First-principles data

crystal & symmetry & case & theory & remark & substitution energy [eV] \\
\hline
Ba4AgIn & P4/mmm & Cu on the Ag site, 1 in every 4 substituted & GGA-PBEsol & - & 0.7 \\
Li2CaGe & Fm-3m & Cd on the Li site, 1 in every 32 substituted & SevenNet-0 (machine-learned potential) & - & 0.3 \\
Mg4LaY & F-43m & Li on the Mg site, 1 in every 32 substituted & r2SCAN+SOC & doubtful: it includes the strain energy of another functional's geometry & 0.3 \\
Mg2FeCo3 & R-3m & Zn on the Co site, 1 in every 12 substituted & GGA-PBEsol & - & -0.2 \\